First-principles data

rVV10 gives C6H10Cl4N4Ni (No. 2) a shear modulus (Hill average) of 6.30 GPa, a Young's modulus (Hill average) of 16.60 GPa and a Poisson's ratio (Hill average) of 0.318.
MGGAC predicts that MgCd2Hg2Se5 (No. 20) has a calculated band gap of 1.38 eV.
SevenNet-l3i5 (machine-learned potential) gives InAlPBi (No. 156) a bulk modulus of 44 GPa.
DFT-PBEsol gives SrGd2NiO5 (No. 71) a net moment of 1.68 μB per atom.
vdW-DF3-opt2 gives Sr2IrRhZn4 (Amm2) (remark: doubtful: it includes the strain energy of another functional's geometry) an energy of formation of -0.35 eV per atom.
When unstrained GaAs (zinc blende, F-43m) is measured, the hole mass is 0.5 m_e. v2-sregTM predicts that wurtzite GaAs (No. 186) (shear strain of +1.8% between the [0001] and [1-100] directions) has a hole mass (harmonic mean over directions) of 0.140 m_e and a median energy of the optical transitions of 3.900 eV.
DFT-PBEsol predicts that InAl3N4 (No. 6) (under biaxial strain of +1% in the (001) plane) has a longest distance from Al to its first shell of neighbours of 1.961 Å and a strain normal to the (001) plane of -0.694 %.
r2SCAN+D3(BJ) predicts that Cu2Te (No. 63) (under biaxial strain of -2% in the (010) plane) has a volume of 18.7 Å³ per atom.